Calculated properties

formula & space group & method & remark & result \\
\hline
Ba3 Ge2 Si2 & Immm, no. 71 & r2SCAN & - & longest center-to-vertex distance in the Si coordination polyhedron 2.495 Å \\
Ir1 Lu2 Ru1 & Fm-3m, no. 225 & r2SCAN & doubtful: differences from other cells or methods may come from unequal k-meshes, smearings or other settings & Voigt–Reuss–Hill shear modulus 71.81 GPa; Young's modulus (Voigt–Reuss–Hill average) 185.7 GPa; elastic constant C11 256.4 GPa; elastic constant C12 96.11 GPa; elastic constant C44 66.74 GPa \\